Computed values

DFT-HSE06 gives terbium formate (space group #160) (remark: 4f levels left out) a theoretical band gap of 5.9 eV. DFT-HSE06 predicts that HoIrO6Sr2 (space group C2/m) (remark: 4f levels left out) has a theoretical band gap of 0.8 eV. DFT-HSE06 predicts that Cr<sub>2</sub>PdS<sub>4</sub> (space group #227) has a theoretical band gap of 0.0 eV. DFT-r2SCAN gives InMg<sub>3</sub>Pd<sub>4</sub> (space group #139) a theoretical band gap of 0.0 eV. DFT-HSE06 gives LiPuRbS<sub>3</sub> (space group #63) a theoretical band gap of 1.6 eV. r²SCAN+rVV10 gives C<sub>3</sub>H<sub>6</sub>KO<sub>7</sub>P (space group #19) a theoretical band gap of 5.3 eV. DFT-r2SCAN gives InNZr<sub>2</sub> (space group #166) a theoretical band gap of 0.0 eV. r²SCAN+rVV10 gives K<sub>2</sub>Se<sub>4</sub>SrTh (space group #10) a theoretical band gap of 2.4 eV. r²SCAN+rVV10 predicts that Cl<sub>15</sub>RuZr<sub>6</sub> (space group #229) has a theoretical band gap of 0.0 eV. DFT-HSE06 gives Ca3Sc2ZrAs6 (space group C2/m) a theoretical band gap of 0.0 eV. r²SCAN+U predicts that F<sub>9</sub>NiTl<sub>3</sub>Zn<sub>2</sub> (space group #164) has a theoretical band gap of 3.9 eV. DFT-HSE06 gives AgLaS<sub>3</sub>Sr (space group #62) a theoretical band gap of 2.5 eV. DFT-HSE06 predicts that Mn3V(PO4)6 (space group R3) has a theoretical band gap of 0.2 eV. DFT-HSE06 gives Li3SbO3 (space group I-43m) a theoretical band gap of 4.0 eV. DFT-HSE06 gives Rb<sub>3</sub>SmTb<sub>2</sub>Te<sub>6</sub> (space group #12) (remark: 4f levels left out) a theoretical band gap of 1.9 eV. DFT-r2SCAN gives As<sub>2</sub>KO<sub>8</sub>Ta (space group #12) a theoretical band gap of 3.5 eV. DFT-HSE06 predicts that As<sub>2</sub>Cs<sub>2</sub>GaLi (space group #72) has a theoretical band gap of 1.8 eV. GW (G0W0 from r²SCAN) gives fergusonite lutetium niobate (space group #15) a theoretical band gap of 5.7 eV. DFT-HSE06 gives AcO<sub>6</sub>Ra<sub>2</sub>Ru (space group #148) a theoretical band gap of 2.5 eV. DFT-HSE06 predicts that Ge<sub>2</sub>Na<sub>2</sub>S<sub>5</sub> (space group #63) has a theoretical band gap of 3.8 eV. DFT-r2SCAN predicts that AuInPt<sub>4</sub> (space group #11) has a theoretical band gap of 0.0 eV. DFT-HSE06 gives NiO<sub>10</sub>Ta<sub>2</sub>Te<sub>2</sub> (space group #2) a theoretical band gap of 4.4 eV. DFT-HSE06 gives Cl<sub>6</sub>In<sub>2</sub>NpTl (space group #12) a theoretical band gap of 2.9 eV. DFT-HSE06 predicts that Cs<sub>3</sub>F<sub>9</sub>Fe<sub>2</sub> (space group #194) has a theoretical band gap of 5.3 eV.